DFT results

Task: estimate the r2SCAN+U with independent particles and r2SCAN+U's gap result for rhombohedral MoMn3O6 (R-3).
Answer: electronic permittivity by independent particles 7.93, absorption coefficient at 589 nm 24.89 per μm and limiting solar efficiency of a film 30 nm thick 13.2 %

Q: What does r2SCAN+U with independent particles and r2SCAN+U's gap give for orthorhombic Cu3Sr2O5 (Cmmm)?
A: The electronic permittivity by independent particles is 6.23, the absorption coefficient at 589 nm is 40.08 per μm and the limiting solar efficiency of a film 30 nm thick is 13.1 %.